amorphous SiO2 (4.1 OH/nm²), etch step (*O)SiF3 + H2O(g) → *OH + SiF3(OH)(g) (H2O breaking the last Si-O back bond; once the site has reacted with 2 HF), four-coordinate silicon site, initial bond distances 1.56, 1.57 and 1.57 Å to fluorine and 1.60 Å to oxygen, 1.45 nm² cell
functional: ωB97M-V//r²SCAN+rVV10 with a CCSD(T) cluster correction
remark: r2SCAN+rVV10 missed its lab check on barriers; one patch of a glass that a learned potential made; one site of one small amorphous model; the surface is metastable, as it has a lower form
barrier height measured from the adsorbed state: 1.27 eV
transition state energy with respect to the separated reactants: 0.88 eV
reverse barrier height referenced to the adsorbed products: 1.16 eV

cubic BAs in F-43m, interstitial H, in its lowest form at each charge
functional: r²SCAN
remark: not checked against measurements
lowest eigenvalue of the elastic dipole tensor in charge state -1, with the Fermi level at the VBM (positive for lattice expansion): 3.5 eV
P2 (principal elastic dipole components ordered P1 ≤ P2 ≤ P3, positive = expansive), q = -1, EF = E_VBM: 3.5 eV
P_max(q = -1, EF = E_VBM), largest eigenvalue of the elastic dipole tensor (positive = expansion): 10.4 eV

amorphous Si3N4 with 4.3 NH2 and 4.3 NH per nm², reaction [C2H2N3]* + HfCp(NMe2)3 → NMe2* + [C2H2N3]Hf(C5H5)(NMe2)2 (HfCp(NMe2)3 = (cyclopentadienyl)tris(dimethylamido)hafnium) at a full inhibitor layer of 1,2,4-triazole (bound by triazole + NH2* → C2H2N3* + NH3; 3.4 per nm²), 1.16 nm² cell
functional: rev-vdW-DF2//r²SCAN+rVV10
remark: not checked against measurements; its edge-sharing tetrahedra may be unusually reactive; one patch of a glass that a learned potential made; the slab has a lower form
energy change of reaction from isolated reactants to adsorbed products: -1.67 eV

In4Rh2Zr5 in No. 55, at the r2SCAN equilibrium geometry, lattice constants ordered c < a < b
functional: r²SCAN + Boltzmann transport with a constant mean free path
remark: this method missed its lab check; so anisotropic that a polycrystal's value can lie far from the mean
low-field Hall coefficient R0 for H ∥ a at T = 295 K: -12.0 ×10⁻¹⁰ m³/C
weak-field ordinary Hall coefficient at 295 K with the magnetic field along the b axis: -6.96 ×10⁻¹⁰ m³/C
low-field ordinary Hall coefficient RH at 295 K for B ∥ c: -67.8 ×10⁻¹⁰ m³/C
orientationally averaged weak-field ordinary Hall coefficient at 295 K: -28.9 ×10⁻¹⁰ m³/C

uncharged 180° domain wall in an SnS-type monolayer of SnSe, at +2% strain along the armchair axis with the other axis held, started on a row with an upper metal, two walls per 6 cells
functional: r²SCAN+rVV10
remark: not checked against measurements; the wall may be at a saddle, and functionals differ widely
domain wall formation energy (< 0 when stripe domains are lower in energy): 60.43 meV/Å
ratio of the peak polar displacement between domain walls to that of the monodomain layer: 0.95

hcp Ru(0001) / 7.3 N atoms per nm² / CsCl-type NiAl(110) junction, bottom → top, 13:7 surface cells, ε_max = 1.1%, close-packed rows ∥
functional: r²SCAN
remark: an idealized interface; a lower structure may exist
electrons lost per unit area by the N (Bader analysis, negative if gained): -13.4 e/nm²

SiCl4 adsorbed on a freestanding graphene sheet, molecular adsorption, coverage 0.77 nm⁻²
functional: RPBE-D3//r²SCAN+rVV10
remark: not checked against measurements
adsorption energy (negative if bound): -0.36 eV

gaseous BF3(OMe2), name: (dimethyl ether)trifluoroboron
functional: ωB97X-D3(BJ)
zero-point energy: 2.609 eV